{"formula": "In-Ga-O in the amorphous phase (In:Ga at. ratio 2:1)", "case": "In atom (bonded to 5 O; 3.64 Å from the defect) at interstitial H (charge -1; as H on metal; nearest metals Ga at 1.7 Å, In at 1.9 Å, Ga at 3.0 Å, In at 3.2 Å and In at 3.4 Å)", "xc": "r2SCAN", "remark": "such values missed their lab check, which had only other elements; a learned potential made the glass; the structure isn't a minimum in HSE06; usually not the lowest form at this charge", "C_Q(¹¹⁵In) [MHz]": 246, "asymmetry parameter of the nuclear quadrupole interaction": 0.56}
{"formula": "amorphous indium gallium zinc oxide with an atomic ratio of In:Ga:Zn = 4:1:1", "case": "In atom (with a share of the trapped electrons; neighbours O at 2.14, 2.18, 2.19, 2.19 and 2.38 Å; nearest metal In at 2.79 Å; 2.05 Å from the defect) at an O vacancy (charge 0; the missing O was bonded to 4 In; nearest metals In at 2.0 Å, In at 2.1 Å, In at 2.5 Å, In at 2.7 Å and Ga at 3.4 Å)", "xc": "LAK on r²SCAN geometries", "remark": "such values missed their lab check, which had only other elements; a learned potential made the glass", "C_Q(¹¹⁵In) [MHz]": -90, "asymmetry parameter of the nuclear quadrupole interaction": 0.55}
{"formula": "amorphous In-Ga oxide (In:Ga = 1:2)", "case": "In atom (bonded to 6 O; 2.82 Å from the defect) at interstitial H (charge +1; as a hydroxyl; nearest metals Ga at 2.4 Å, In at 2.8 Å, Ga at 2.8 Å, In at 3.0 Å and Ga at 3.1 Å)", "xc": "HSE06 on r²SCAN geometries", "remark": "such values missed their lab check, which had only other elements; a learned potential made the glass", "C_Q(¹¹⁵In) [MHz]": 201}
{"formula": "amorphous indium gallium zinc oxide with an atomic ratio of In:Ga:Zn = 2:1:3", "case": "In atom (with a share of the trapped electrons; neighbours O at 2.15, 2.24, 2.32 and 2.34 Å; nearest metal In at 3.35 Å; 1.91 Å from the defect) at an O vacancy (charge 0; the missing O was bonded to 3 In and 1 Zn; nearest metals In at 1.9 Å, Zn at 2.3 Å, In at 2.4 Å, In at 2.5 Å and Zn at 2.8 Å)", "xc": "r2SCAN", "remark": "such values missed their lab check, which had only other elements; a learned potential made the glass; it may ionize in a larger cell", "C_Q(¹¹⁵In) [MHz]": -185, "asymmetry parameter of the nuclear quadrupole interaction": 0.26}
{"formula": "In-Ga-O in the amorphous phase (In:Ga at. ratio 3:1)", "case": "In atom (bonded to 6 O; 3.94 Å from the defect) at two interstitial H from a split H2 (charge 0; as one H on metal and a hydroxyl; the metals nearest to either H are In at 1.9 Å, In at 2.4 Å, Ga at 2.4 Å, In at 2.5 Å and In at 2.9 Å)", "xc": "LAK on r²SCAN geometries", "remark": "such values missed their lab check, which had only other elements; a learned potential made the glass", "C_Q(¹¹⁵In) [MHz]": 203}
{"formula": "amorphous InGaZnO4 of low density (4.75 g/cm³)", "case": "In atom (bonded to 5 O; 2.05 Å from the defect) at an O vacancy (charge 0; the missing O was bonded to 2 In and 1 Ga; nearest metals Ga at 1.4 Å, In at 2.0 Å, In at 2.0 Å, Ga at 3.1 Å and Zn at 3.1 Å)", "xc": "HSE06 on r²SCAN geometries", "remark": "such values missed their lab check, which had only other elements; a learned potential made the glass", "C_Q(¹¹⁵In) [MHz]": 217}
{"formula": "amorphous indium gallium zinc oxide with an atomic ratio of In:Ga:Zn = 3:2:1", "case": "In atom (bonded to 5 O; to 6 O without the defect; 3.59 Å from the defect) at an O vacancy with one H 3.5 Å away (charge -1; as H on metal; the missing O was bonded to 1 Ga and 3 Zn; the metals nearest to the vacant site are Zn at 1.5 Å, Ga at 1.7 Å, Zn at 2.0 Å, In at 3.3 Å and Ga at 3.5 Å)", "xc": "r2SCAN", "remark": "such values missed their lab check, which had only other elements; a learned potential made the glass; metals trap two of the electrons, and in HSE06 such forms are almost never as stable as charge +1; the sign means little, as η is near 1", "C_Q(¹¹⁵In) [MHz]": 354, "asymmetry parameter of the nuclear quadrupole interaction": 0.98}
{"formula": "In-Zn-O in the amorphous phase (In:Zn at. ratio 5:1)", "case": "In atom (bonded to 6 O; 3.18 Å from the defect) at two interstitial H from a split H2 (charge 0; as one H on metal and a hydroxyl; the metals nearest to either H are In at 1.8 Å, Zn at 2.3 Å, In at 2.6 Å, In at 2.8 Å and In at 3.2 Å)", "xc": "HSE06 on r²SCAN geometries", "remark": "such values missed their lab check, which had only other elements; a learned potential made the glass", "C_Q(¹¹⁵In) [MHz]": -268}
{"formula": "amorphous indium gallium zinc oxide with an atomic ratio of In:Ga:Zn = 3:1:1", "case": "In atom (bonded to 6 O; 3.69 Å from the defect) at an O vacancy holding two H (charge 0; as two H on metals; the missing O was bonded to 2 In and 1 Ga; nearest metals In at 1.8 Å, Ga at 2.0 Å, In at 2.9 Å, Zn at 3.1 Å and In at 3.3 Å)", "xc": "r2SCAN", "remark": "such values missed their lab check, which had only other elements; a learned potential made the glass; includes a lasting rearrangement of the glass", "C_Q(¹¹⁵In) [MHz]": 248, "asymmetry parameter of the nuclear quadrupole interaction": 0.63}
{"formula": "amorphous In-Zn oxide (In:Zn = 2:1)", "case": "In atom (bonded to 5 O; 3.70 Å from the defect) at an O vacancy (charge +2; the missing O was bonded to 3 In and 1 Zn; nearest metals In at 2.3 Å, In at 2.3 Å, In at 2.6 Å, Zn at 2.7 Å and In at 3.3 Å)", "xc": "LAK on r²SCAN geometries", "remark": "such values missed their lab check, which had only other elements; a learned potential made the glass; includes a lasting rearrangement of the glass", "C_Q(¹¹⁵In) [MHz]": 197}
{"formula": "In₂O₃ in the amorphous phase", "case": "In atom (bonded to 6 O; 2.84 Å from the defect) at interstitial H (charge -1; as H on metal; nearest metals In at 1.9 Å, In at 2.0 Å, In at 2.8 Å, In at 3.3 Å and In at 3.6 Å)", "xc": "r2SCAN", "remark": "such values missed their lab check, which had only other elements; a learned potential made the glass; usually not the lowest form at this charge", "C_Q(¹¹⁵In) [MHz]": -260, "asymmetry parameter of the nuclear quadrupole interaction": 0.76}
{"formula": "In-Ga-O in the amorphous phase (In:Ga at. ratio 1:1)", "case": "In atom (bonded to 6 O at 2.09 to 2.28 Å), pristine, quenched model 5", "xc": "r2SCAN", "remark": "such values missed their lab check, which had only other elements; a learned potential made the glass", "C_Q(¹¹⁵In) [MHz]": -121, "asymmetry parameter of the nuclear quadrupole interaction": 0.61}
{"formula": "amorphous In-Zn oxide (In:Zn = 1:5)", "case": "In atom (bonded to 5 O; 3.99 Å from the defect) at interstitial H (charge -1; as H on metal; nearest metals Zn at 1.7 Å, Zn at 1.7 Å, Zn at 2.6 Å, In at 2.6 Å and In at 3.3 Å)", "xc": "LAK on r²SCAN geometries", "remark": "such values missed their lab check, which had only other elements; a learned potential made the glass; usually not the lowest form at this charge", "C_Q(¹¹⁵In) [MHz]": 180}
{"formula": "In-Ga-O in the amorphous phase (In:Ga at. ratio 1:5)", "case": "In atom (bonded to 6 O; to 5 O without the defect; 2.98 Å from the defect) at interstitial H (charge -1; as a hydroxyl; nearest metals In at 2.5 Å, Ga at 2.6 Å, Ga at 2.6 Å, In at 3.0 Å and Ga at 3.2 Å)", "xc": "HSE06 on r²SCAN geometries", "remark": "such values missed their lab check, which had only other elements; a learned potential made the glass; metals trap two of the electrons, and in HSE06 such forms are almost never as stable as charge +1", "C_Q(¹¹⁵In) [MHz]": 142}
{"formula": "amorphous indium gallium zinc oxide with an atomic ratio of In:Ga:Zn = 2:3:1", "case": "In atom (bonded to 5 O; to 6 O without the defect; 3.95 Å from the defect) at an O vacancy holding two H (charge +2; as one H on metal and a hydroxyl; the missing O was bonded to 1 In and 2 Ga; nearest metals Ga at 1.8 Å, In at 2.2 Å, Ga at 2.5 Å, Ga at 3.4 Å and Ga at 3.8 Å)", "xc": "LAK on r²SCAN geometries", "remark": "such values missed their lab check, which had only other elements; a learned potential made the glass", "C_Q(¹¹⁵In) [MHz]": -120}
{"formula": "amorphous In-Ga-Zn oxide (In:Ga:Zn = 10:1:1)", "case": "In atom (bonded to 6 O; 3.54 Å from the defect) at an O vacancy (charge 0; the missing O was bonded to 2 In, 1 Ga and 1 Zn; nearest metals In at 1.4 Å, Ga at 1.7 Å, In at 2.5 Å, Zn at 2.6 Å and In at 3.5 Å)", "xc": "r2SCAN", "remark": "such values missed their lab check, which had only other elements; a learned potential made the glass", "C_Q(¹¹⁵In) [MHz]": -148, "asymmetry parameter of the nuclear quadrupole interaction": 0.61}
{"formula": "amorphous indium gallium zinc oxide with an atomic ratio of In:Ga:Zn = 1:2:1", "case": "In atom (bonded to 6 O; 3.96 Å from the defect) at interstitial H (charge +1; as a hydroxyl; nearest metals Ga at 2.5 Å, Zn at 2.5 Å, Zn at 2.6 Å, In at 2.8 Å and Ga at 3.0 Å)", "xc": "r2SCAN", "remark": "such values missed their lab check, which had only other elements; a learned potential made the glass", "C_Q(¹¹⁵In) [MHz]": 184, "asymmetry parameter of the nuclear quadrupole interaction": 0.85}
{"formula": "amorphous indium gallium zinc oxide with an atomic ratio of In:Ga:Zn = 5:1:3", "case": "In atom (bonded to 5 O and 1 H; to 6 O without the defect; 2.24 Å from the defect) at an O vacancy holding one H (charge +1; as H on metal; the missing O was bonded to 3 In and 1 Zn; nearest metals Zn at 1.9 Å, In at 2.1 Å, In at 2.2 Å, In at 2.8 Å and Zn at 3.0 Å)", "xc": "r2SCAN", "remark": "such values missed their lab check, which had only other elements; a learned potential made the glass", "C_Q(¹¹⁵In) [MHz]": 160, "asymmetry parameter of the nuclear quadrupole interaction": 0.75}
{"formula": "In-Zn-O in the amorphous phase (In:Zn at. ratio 1:3)", "case": "In atom (with a share of the trapped electrons; neighbours O at 2.19, 2.21, 2.24 and 2.36 Å; H at 2.32 Å; nearest metal In at 2.88 Å; 2.06 Å from the defect) at an O vacancy holding one H (charge -1; as H on metal; the missing O was bonded to 2 In and 1 Zn; nearest metals Zn at 1.9 Å, In at 2.1 Å, In at 2.2 Å, Zn at 2.6 Å and Zn at 2.9 Å)", "xc": "LAK on r²SCAN geometries", "remark": "such values missed their lab check, which had only other elements; a learned potential made the glass; it may ionize in a larger cell; metals trap two of the electrons, and in HSE06 such forms are almost never as stable as charge +1", "C_Q(¹¹⁵In) [MHz]": 239, "asymmetry parameter of the nuclear quadrupole interaction": 0.34}
{"formula": "amorphous indium gallium zinc oxide with an atomic ratio of In:Ga:Zn = 5:1:6", "case": "In atom (bonded to 4 O; to 5 O without the defect; 2.31 Å from the defect) at an O vacancy (charge +2; the missing O was bonded to 2 In and 2 Zn; nearest metals Zn at 2.1 Å, In at 2.2 Å, In at 2.3 Å, Zn at 2.4 Å and Zn at 3.2 Å)", "xc": "r2SCAN", "remark": "such values missed their lab check, which had only other elements; a learned potential made the glass", "C_Q(¹¹⁵In) [MHz]": -216, "asymmetry parameter of the nuclear quadrupole interaction": 0.62}